Calculated properties

## amorphous SiO2 with 4.1 OH per nm², reaction O-H* + HfCl4 → O-HfCl3* + HCl at a full inhibitor layer of phenylphosphonic acid (bound by PhPO3H2 + OH* → PC6H6O3* + H2O; 3.4 per nm²), less one molecule per cell,, 1.45 nm² cell
r2SCAN+rVV10 results
remark: one patch of a glass that a learned potential made; the slab has a lower form
reacting H-Cl distance at the transition state: 1.30 Å
reacting Hf-O distance at the transition state: 2.06 Å
reacting O-H distance at the transition state: 1.88 Å
reacting Hf-Cl distance at the transition state: 2.78 Å

## amorphous HfO2 with 6.7 OH/nm², reaction O-H* + GaCl3 → O-GaCl2* + HCl at a full inhibitor layer of aniline (bound by aniline + OH* → C6H6N* + H2O; 4.2 per nm²), 1.19 nm² cell
r2SCAN+rVV10 results
remark: one patch of a glass that a learned potential made
reacting H-Cl distance at the transition state: 1.33 Å
reacting Ga-O distance at the transition state: 1.94 Å
reacting O-H distance at the transition state: 1.82 Å
reacting Ga-Cl distance at the transition state: 2.70 Å

## native cobalt oxide, modelled as wurtzite CoO(0001) with 5.7 bridging OH/nm², reaction [C4H9O3P]H* + HfCl4 → [C4H9O3P]HfCl3* + HCl at a full inhibitor layer of butylphosphonic acid (bound by BuPO3H2 → PC4H10O3* + H*; 2.8 per nm²), 1.40 nm² cell
r2SCAN+rVV10 results
reacting H-Cl distance at the transition state: 1.46 Å
reacting Hf-O distance at the transition state: 1.99 Å
reacting O-H distance at the transition state: 1.30 Å
reacting Hf-Cl distance at the transition state: 3.47 Å

## amorphous Al2O3 with 7.2 OH/nm², reaction O-H* + MoO2Cl2 → O-MoO2Cl* + HCl at a full inhibitor layer of trimethoxy(phenyl)silane (bound by SiPh(OMe)3 + H* → SiC8H11O2* + CH4O; 1.8 per nm²), 1.11 nm² cell
r2SCAN+rVV10 results
remark: one patch of a glass that a learned potential made; the slab has a lower form
reacting H-Cl distance at the transition state: 1.32 Å
reacting Mo-O distance at the transition state: 2.05 Å
reacting O-H distance at the transition state: 1.73 Å
reacting Mo-Cl distance at the transition state: 3.46 Å